| crystal | symmetry | system | theory | result | measured |
|---|---|---|---|---|---|
| K2NiF4-type dicalcium silicate | - | (100) in-plane biaxial strain of +3% | HSE06+BSE | binding energy of the first direct exciton 0.610 eV; lowest dipole-allowed exciton energy 6.175 eV; refractive index n at 589 nm with electron-hole interaction 1.967 | unstrained Ca2SiO4 (larnite): refractive index 1.715 (at 589 nm, single tabulated value) |
| Ta5W2 | R-3m | - | r2SCAN+D3(BJ)-ATM | D(E) averaged from about 0.2 eV below to about 0.2 eV above EF 0.910 states/eV per atom | - |